[r2SCAN+D4] Ta24AlLi6Se49 (Cm): ΔHf = -1.0 eV atom⁻¹
[HSE06+D3] MgBiAsBr2 (R3m): ΔHf = -0.9 eV atom⁻¹
[r2SCAN+rVV10] InHg2LiTe4 (I-42m): ΔHf = -0.5 eV atom⁻¹
[r2SCAN meta-GGA] thallium pyrovanadate (Tl4V2O7) (P-3m1): ΔHf = -1.9 eV atom⁻¹
[r2SCAN meta-GGA] V4Mn3Al (Im-3m): ΔHf = -0.2 eV atom⁻¹
[r2SCAN meta-GGA] Ba3PtZrSe3S3 (Cc): ΔHf = -1.9 eV atom⁻¹
[r2SCAN meta-GGA] titanium dioxide (TiO2) (C2/m): ΔHf = -3.2 eV atom⁻¹ [observed: TiO2 (rutile, P42/mnm): formation enthalpy = -945 kJ/mol, or -3.26 eV/atom (298 K)]
[r2SCAN+rVV10] SnIn2CdN4 (I-42m): ΔHf = 0.0 eV atom⁻¹
[r2SCAN+rVV10] GaY4S3 (I4/mmm): ΔHf = -2.0 eV atom⁻¹
[r2SCAN+rVV10] LaSi (I41/amd): ΔHf = -0.8 eV atom⁻¹ [observed: LaSi (Pnma): formation enthalpy = -130 kJ/mol (298 K)]
[r2SCANh] Mg6Be6PbSn11P24 (C2): ΔHf = -0.3 eV atom⁻¹
[r2SCAN meta-GGA] Ta15C13 (Immm): ΔHf = -0.7 eV atom⁻¹
[r2SCAN meta-GGA] G-phase Ni16Nb6Si7: ΔHf = -0.6 eV atom⁻¹
[r2SCAN+rVV10] ZnInO5P (C2/c): ΔHf = -2.1 eV atom⁻¹
[GGA-PBEsol] Re3VC2 (P63/mmc): ΔHf = -0.2 eV atom⁻¹
[r2SCANh] MnKS2 (Pnma): ΔHf = -1.2 eV atom⁻¹
[r2SCAN+rVV10] AcO (P-3m1): ΔHf = -3.0 eV atom⁻¹
[r2SCAN meta-GGA] MoSnO4 (P213): ΔHf = -1.9 eV atom⁻¹
[r2SCAN meta-GGA] Ga7BN8 (Cm): ΔHf = -0.6 eV atom⁻¹
[r2SCAN+rVV10] Ga8O11F2 (C2/m): ΔHf = -2.2 eV atom⁻¹
[r2SCAN meta-GGA] ordered Ba1.5Sr1.5BeO4 (P-6): ΔHf = -2.8 eV atom⁻¹
[r2SCAN meta-GGA] Ru6Bi4O19 (P1): ΔHf = -1.1 eV atom⁻¹
[r2SCAN meta-GGA] Ti5Sc3SbO16 (C2/m): ΔHf = -3.2 eV atom⁻¹
[r2SCAN meta-GGA] UTaC2 (R-3m): ΔHf = -0.6 eV atom⁻¹
[r2SCAN meta-GGA] CuLu3SiS7 (P63): ΔHf = -1.7 eV atom⁻¹
[r2SCAN+U+rVV10] CuRe2O8 (P-1): ΔHf = -1.6 eV atom⁻¹
[r2SCAN meta-GGA] Co2Fe3TiN (P4/mmm): ΔHf = -0.5 eV atom⁻¹
[r2SCAN meta-GGA] Mo3HfC3 (Pm-3m): ΔHf = -0.3 eV atom⁻¹
[r2SCAN+rVV10] SnRb2Te5 (I4/mcm): ΔHf = -0.7 eV atom⁻¹
[r2SCAN+rVV10] ordered Cs2NiTe2.5S0.5 (Pm): ΔHf = -0.8 eV atom⁻¹
[r2SCAN meta-GGA] Ba6Pt5Te11 (C2/m): ΔHf = -1.3 eV atom⁻¹
[r2SCAN meta-GGA] TaGaYBaN3 (P21/m): ΔHf = -1.3 eV atom⁻¹